MoTi in Pm-3m by DFT-PBEsol -> density of electronic states g(E) within roughly 0.2 eV on either side of the Fermi level 1.684 states/eV per atom, average v$_F$ 4.338 10⁵ m/s, G$_{Hill}$ 16.56 GPa, Young's modulus (Voigt–Reuss–Hill average) 48.23 GPa, elastic stiffness constant C$_{11}$ 238.3 GPa, elastic stiffness constant C$_{12}$ 159.2 GPa
CoNi$_3$ intermetallic in Cmmm, orthorhombic, +1% isotropic strain within the (001) plane by DFT-PBEsol -> density of electronic states g(E) within roughly 0.2 eV on either side of the Fermi level 1.358 states/eV per atom, average v$_F$ 2.522 10⁵ m/s, spin polarisation in the vicinity of the Fermi level -77.44 %, highest spin moment of any atom 1.769 μ_B, strain energy 2.673 meV/atom, mean in-plane stress (negative in compression) 4.590 GPa [observed: unstrained CoNi3 (Fm-3m): ordered moment 1.9 μB (for Co, neutron diffraction)]